1. amorphous In-Ga-Zn-O (In:Ga:Zn = 2:3:1), O atom (bonded to 3 Ga; 2.24 Å from the defect) at an O vacancy holding one H (charge +1; as H on metal; the missing O was bonded to 1 In and 2 Ga; nearest metals Ga at 1.6 Å, In at 2.5 Å, Ga at 2.8 Å, Ga at 2.8 Å and In at 3.2 Å): LAK on r2SCAN geometries (remark: such values missed their lab check; a learned potential made the glass; includes a lasting rearrangement of the glass) nuclear quadrupole coupling constant C_Q of ¹⁷O 4.89 MHz
2. a-InGaO (In:Ga = 1:2), O atom (bonded to 3 Ga; 3.97 Å from the defect) at interstitial H (charge -1; as a hydroxyl; nearest metals Ga at 2.3 Å, Ga at 2.5 Å, Ga at 2.5 Å, Ga at 2.6 Å and In at 3.0 Å): HSE06 on r2SCAN geometries (remark: such values missed their lab check; a learned potential made the glass; metals trap two of the electrons, and in HSE06 such forms are almost never as stable as charge +1; includes a lasting rearrangement of the glass) nuclear quadrupole coupling constant C_Q of ¹⁷O 4.57 MHz
3. low-density a-InGaZnO₄ (ρ = 5.53 g/cm³), O atom (bonded to 1 In, 1 Ga and 2 Zn; 3.98 Å from the defect) at interstitial H (charge +1; as a hydroxyl; nearest metals Ga at 2.3 Å, Zn at 2.4 Å, Zn at 2.5 Å, Zn at 2.5 Å and Ga at 2.9 Å): r²SCAN (remark: such values missed their lab check; a learned potential made the glass) nuclear quadrupole coupling constant C_Q of ¹⁷O 2.33 MHz, ηQ 0.31
4. a-InGaO (In:Ga = 3:1), O atom (bonded to 1 In and 2 Ga at 1.86 to 2.24 Å), undefected host, quenched structure no. 6: r2SCAN with semicore states (remark: such values missed their lab check; a learned potential made the glass) nuclear quadrupole coupling constant C_Q of ¹⁷O 3.86 MHz
5. a-GaZnO (Ga:Zn = 1:2), O atom (bonded to 1 Ga and 2 Zn at 1.82 to 1.96 Å) (the lower in coupling of 2 such), undefected host, quenched structure no. 5: LAK on r2SCAN geometries (remark: such values missed their lab check; a learned potential made the glass) nuclear quadrupole coupling constant C_Q of ¹⁷O 4.35 MHz
6. amorphous In-Ga-Zn oxide (In:Ga:Zn = 1:4:1), O atom (bonded to 2 Ga and 1 Zn; 3.97 Å from the defect) at interstitial H (charge +1; as a hydroxyl; nearest metals Ga at 2.3 Å, Zn at 2.4 Å, Zn at 2.4 Å, Ga at 2.7 Å and Ga at 3.0 Å): LAK on r2SCAN geometries (remark: such values missed their lab check; a learned potential made the glass; the sign means little, as η is near 1) nuclear quadrupole coupling constant C_Q of ¹⁷O 3.26 MHz
7. amorphous In-Ga-Zn-O (In:Ga:Zn = 2:1:2), O atom (bonded to 2 In and 1 Ga; 3.16 Å from the defect) at an O vacancy (charge +2; the missing O was bonded to 1 In, 1 Ga and 1 Zn; nearest metals Ga at 1.9 Å, Zn at 2.0 Å, In at 2.6 Å, Ga at 3.3 Å and Ga at 3.3 Å): LAK on r2SCAN geometries (remark: such values missed their lab check; a learned potential made the glass; includes a lasting rearrangement of the glass) nuclear quadrupole coupling constant C_Q of ¹⁷O 4.71 MHz
8. a-InZnO (In:Zn = 5:1), O atom (bonded to 2 In and 2 Zn; 3.74 Å from the defect) at interstitial H (charge +1; as a hydroxyl; nearest metals Zn at 2.4 Å, In at 2.6 Å, In at 2.7 Å, In at 2.8 Å and Zn at 2.8 Å): r²SCAN (remark: such values missed their lab check; a learned potential made the glass) nuclear quadrupole coupling constant C_Q of ¹⁷O -3.13 MHz, ηQ 0.84
9. amorphous In-Ga-Zn-O (In:Ga:Zn = 2:1:3), O atom (bonded to 2 In, 1 Ga and 1 Zn; 2.71 Å from the defect) at an O vacancy holding one H (charge -1; as H on metal; the missing O was bonded to 2 In and 2 Zn; nearest metals Zn at 1.8 Å, Zn at 1.9 Å, In at 2.4 Å, In at 3.1 Å and Zn at 3.5 Å): LAK on r2SCAN geometries (remark: such values missed their lab check; a learned potential made the glass; the structure isn't a minimum in HSE06; it may ionize in a larger cell; metals trap two of the electrons, and in HSE06 such forms are almost never as stable as charge +1) nuclear quadrupole coupling constant C_Q of ¹⁷O -2.33 MHz
10. amorphous In-Ga-Zn oxide (In:Ga:Zn = 1:3:6), O atom (neighbours Zn at 1.90 Å (which has 4 O), Zn at 1.93 Å (4 O), Zn at 2.06 Å (4 O), Ga at 2.06 Å (5 O); 3.17 Å from the defect) at interstitial H (charge -1; as H on metal; nearest metals Zn at 1.7 Å, Zn at 1.9 Å, Zn at 2.0 Å, Zn at 3.1 Å and Zn at 3.4 Å): LAK on r2SCAN geometries (remark: such values missed their lab check; a learned potential made the glass; usually not the lowest form at this charge; includes a lasting rearrangement of the glass) nuclear quadrupole coupling constant C_Q of ¹⁷O 2.94 MHz, ηQ 0.68
11. a-InZnO (In:Zn = 1:3), O atom (bonded to 5 Zn; 3.91 Å from the defect) at interstitial H (charge -1; as a hydroxyl; nearest metals Zn at 2.3 Å, Zn at 2.5 Å, Zn at 2.7 Å, In at 2.7 Å and In at 2.7 Å): r²SCAN (remark: such values missed their lab check; a learned potential made the glass; it may ionize in a larger cell; metals trap two of the electrons, and in HSE06 such forms are almost never as stable as charge +1) nuclear quadrupole coupling constant C_Q of ¹⁷O 2.79 MHz, ηQ 0.35
12. amorphous In-Ga-Zn-O (In:Ga:Zn = 5:1:6), O atom (bonded to 2 In and 2 Zn; 3.24 Å from the defect) at interstitial H (charge -1; as H on metal; nearest metals Zn at 1.6 Å, In at 2.0 Å, Zn at 2.4 Å, Zn at 2.6 Å and Zn at 3.2 Å): r²SCAN (remark: such values missed their lab check; a learned potential made the glass; usually not the lowest form at this charge; includes a lasting rearrangement of the glass) nuclear quadrupole coupling constant C_Q of ¹⁷O -2.08 MHz, ηQ 0.24
13. a-InZnO (In:Zn = 2:1), O atom (bonded to 3 In and 1 Zn; 3.26 Å from the defect) at an O vacancy holding one H (charge +1; as H on metal; the missing O was bonded to 3 In; nearest metals In at 2.0 Å, In at 2.3 Å, In at 3.4 Å, In at 3.6 Å and In at 3.8 Å): HSE06 on r2SCAN geometries (remark: such values missed their lab check; a learned potential made the glass) nuclear quadrupole coupling constant C_Q of ¹⁷O 2.25 MHz
14. a-InZnO (In:Zn = 1:2), O atom (bonded to 2 In and 2 Zn; 2.90 Å from the defect) at an O vacancy with one H 3.9 Å away (charge -1; as H on metal; the missing O was bonded to 1 In and 3 Zn; the metals nearest to the vacant site are In at 1.7 Å, Zn at 1.8 Å, In at 2.4 Å, In at 2.5 Å and Zn at 3.2 Å): r²SCAN (remark: such values missed their lab check; a learned potential made the glass; it may ionize in a larger cell; metals trap two of the electrons, and in HSE06 such forms are almost never as stable as charge +1; includes a lasting rearrangement of the glass) nuclear quadrupole coupling constant C_Q of ¹⁷O -2.81 MHz, ηQ 0.41
15. amorphous In-Ga-Zn-O (In:Ga:Zn = 1:2:1), O atom (bonded to 1 In and 2 Ga at 1.92 to 2.07 Å), undefected host, quenched structure no. 8: r2SCAN with semicore states (remark: such values missed their lab check; a learned potential made the glass) nuclear quadrupole coupling constant C_Q of ¹⁷O 5.34 MHz
16. amorphous In-Ga-Zn-O (In:Ga:Zn = 2:1:1), O atom (bonded to 2 In and 1 Ga; 2.55 Å from the defect) at an O vacancy with one H 2.1 Å away (charge -1; as H on metal; the missing O was bonded to 2 In and 1 Ga; the metals nearest to the vacant site are Ga at 1.5 Å, In at 1.7 Å, In at 2.3 Å, Ga at 3.8 Å and In at 3.9 Å): r²SCAN (remark: such values missed their lab check; a learned potential made the glass; metals trap two of the electrons, and in HSE06 such forms are almost never as stable as charge +1) nuclear quadrupole coupling constant C_Q of ¹⁷O 5.65 MHz, ηQ 0.23
17. amorphous In-Zn oxide (In:Zn = 1:5), O atom (bonded to 1 In and 3 Zn; 2.91 Å from the defect) at interstitial H (charge -1; as H on metal; nearest metals Zn at 1.7 Å, Zn at 1.7 Å, Zn at 2.1 Å, Zn at 2.6 Å and In at 3.1 Å): LAK on r2SCAN geometries (remark: such values missed their lab check; a learned potential made the glass; usually not the lowest form at this charge) nuclear quadrupole coupling constant C_Q of ¹⁷O -1.45 MHz
18. amorphous In-Ga-Zn oxide (In:Ga:Zn = 10:1:1), O atom (bonded to 3 In and 1 Zn; 3.69 Å from the defect) at an O vacancy with one H 3.6 Å away (charge -1; as H on metal; the missing O was bonded to 3 In and 1 Zn; the metals nearest to the vacant site are In at 1.7 Å, In at 2.0 Å, In at 2.3 Å, In at 3.5 Å and In at 3.9 Å): r²SCAN (remark: such values missed their lab check; a learned potential made the glass; it may ionize in a larger cell; metals trap two of the electrons, and in HSE06 such forms are almost never as stable as charge +1) nuclear quadrupole coupling constant C_Q of ¹⁷O 1.45 MHz, ηQ 0.85
19. a-GaZnO (Ga:Zn = 1:5), O atom (bonded to 1 Ga and 2 Zn; 3.60 Å from the defect) at an O vacancy holding two H (charge +2; as one H on metal and a hydroxyl; the missing O was bonded to 1 Ga and 3 Zn; nearest metals Ga at 1.7 Å, Zn at 2.1 Å, Zn at 2.1 Å, Zn at 2.3 Å and Zn at 3.4 Å): r²SCAN (remark: such values missed their lab check; a learned potential made the glass) nuclear quadrupole coupling constant C_Q of ¹⁷O 4.95 MHz, ηQ 0.65
20. amorphous Ga-Zn oxide (Ga:Zn = 1:1), O atom (bonded to 2 Ga and 1 Zn at 1.82 to 2.18 Å), defect-free, quenched sample 3: LAK on r2SCAN geometries (remark: such values missed their lab check; a learned potential made the glass) nuclear quadrupole coupling constant C_Q of ¹⁷O 3.64 MHz
21. amorphous In-Ga-Zn-O (In:Ga:Zn = 4:2:3), O atom (bonded to 1 In and 2 Zn; 2.68 Å from the defect) at an O vacancy holding one H (charge -1; as H on metal; the missing O was bonded to 2 In and 2 Zn; nearest metals In at 1.7 Å, In at 2.1 Å, Zn at 2.3 Å, Zn at 2.3 Å and In at 3.2 Å): HSE06 on r2SCAN geometries (remark: such values missed their lab check; a learned potential made the glass; metals trap two of the electrons, and in HSE06 such forms are almost never as stable as charge +1) nuclear quadrupole coupling constant C_Q of ¹⁷O 4.72 MHz
22. amorphous In-Ga-Zn-O (In:Ga:Zn = 3:1:1), O atom (bonded to 3 In and 1 Zn; 3.03 Å from the defect) at an O vacancy (charge 0; the missing O was bonded to 4 In; nearest metals In at 1.9 Å, In at 2.3 Å, In at 2.6 Å, In at 2.6 Å and In at 2.8 Å): LAK on r2SCAN geometries (remark: such values missed their lab check; a learned potential made the glass; it may ionize in a larger cell) nuclear quadrupole coupling constant C_Q of ¹⁷O -1.23 MHz
23. amorphous In-Ga-Zn-O (In:Ga:Zn = 5:1:3), O atom (bonded to 4 In; 3.57 Å from the defect) at an O vacancy holding one H (charge -1; as H on metal; the missing O was bonded to 3 In and 1 Zn; nearest metals In at 2.0 Å, In at 2.0 Å, Zn at 2.3 Å, In at 2.5 Å and In at 3.7 Å): r²SCAN (remark: such values missed their lab check; a learned potential made the glass; it may ionize in a larger cell; metals trap two of the electrons, and in HSE06 such forms are almost never as stable as charge +1) nuclear quadrupole coupling constant C_Q of ¹⁷O 3.23 MHz, ηQ 0.66
24. amorphous In-Ga-Zn-O (In:Ga:Zn = 4:1:1), O atom (bonded to 3 In at 2.07 to 2.14 Å), undefected host, quenched structure no. 7: r2SCAN with semicore states (remark: such values missed their lab check; a learned potential made the glass) nuclear quadrupole coupling constant C_Q of ¹⁷O 4.11 MHz